Computed values

Task: estimate the mBEEF result for Li3InAl2Se6 (space group I-4) (remark: doubtful: it includes the strain energy of another functional's geometry).
Answer: enthalpy of formation -1.17 eV/atom

Task: estimate the SCAN result for tetragonal Ga2PSb (space group I-42d, tetragonal) (remark: doubtful: it includes the strain energy of another functional's geometry).
Answer: enthalpy of formation -0.27 eV/atom

Q: What does DFT-PBEsol give for tetragonal intermetallic VPd (space group P4/nmm, tetragonal)?
A: The enthalpy of formation is -0.19 eV/atom.

Q: What does PET-OMat-S (machine-learned potential) give for rhombohedral Zr2Rh3Si (zirconium rhodium silicide) (space group R-3m, rhombohedral)?
A: The enthalpy of formation is -0.89 eV/atom.